Calculated properties

HSE06 hybrid DFT gives scheelite-type YVO4 (001) in #88 (outermost layer 2 O, subsurface YV, from the bulk band edges) an ionization energy of 8.3 eV. HSE06 hybrid DFT predicts that the (11-20) facet of trigonal kalsilite (KAlSiO4) (outermost layer O, subsurface O and KAlSiO, from the bulk band edges) has an ionization energy of 8.4 eV. HSE06 hybrid DFT gives the (10-11) surface of BaSrSeS in R3m (ending in half a plane of Ba over S, from the bulk band edges) an ionization energy of 4.0 eV. r2SCAN+U predicts that Ca1 O4 V2 (001) in #20 (outermost layer O, subsurface V, from the bulk band edges) has an ionization energy of 4.5 eV. r2SCAN meta-GGA gives the (103) surface of Ba2Ag2NiO2Se2 in I4/mmm (ending in BaAg over OSe2, from the bulk band edges) an ionization energy of 3.6 eV. HSE06 hybrid DFT predicts that the (110) surface of Ba3Ca2Si2N6 in C2/c (ending in N over Ba, from the bulk band edges) has an ionization energy of 2.6 eV. r2SCAN meta-GGA gives O9 P3 Ru1 (01-1) in #2 (outermost layer O, subsurface P, from the bulk band edges) an ionization energy of 7.4 eV. r2SCAN+rVV10 predicts that the (021) surface of Sc2Te5O13 in P-1 (ending in 2 O over Sc2Te3O7, from the bulk band edges) has an ionization energy of 6.5 eV. r2SCAN meta-GGA predicts that F4 Mg1 Sr1 (010) in #36 (outermost layer F, subsurface SrF, from the bulk band edges) has an ionization energy of 8.8 eV. HSE06 hybrid DFT predicts that As2 La4 O3 S6 (110) in #45 (outermost layer S, subsurface As, S and La, from the bulk band edges) has an ionization energy of 6.8 eV. HSE06 hybrid DFT gives Ba1 Ga4 Se7 (010) in #7 (outermost layer half a plane of Se, subsurface BaGaSe, from the bulk band edges) an ionization energy of 5.8 eV. r2SCAN+rVV10 predicts that Pb1 Te2 (110) in #205 (outermost layer Pb1 Te2 (out of Pb2Te2), subsurface Te, from the bulk band edges) has an ionization energy of 4.2 eV. r2SCAN meta-GGA predicts that O3 Sr1 Zr1 (010) in #63 (outermost layer Sr2O2, subsurface O, from the bulk band edges) has an ionization energy of 4.4 eV. r2SCAN+rVV10 predicts that Ba1 Cu2 S3 Se1 Sn1 (1-10) in #1 (outermost layer Cu, subsurface 2 S, from the bulk band edges) has an ionization energy of 5.3 eV. HSE06 hybrid DFT gives Cs2 Mo1 S4 (101) in #62 (outermost layer 2 S, subsurface Cs, from the bulk band edges) an ionization energy of 6.0 eV. r2SCAN+rVV10 gives the (110) surface of C8H6Br2CdN4 in Cmcm (ending in 2 Br (out of CNBr2) over Cd, from the bulk band edges) an ionization energy of 7.7 eV.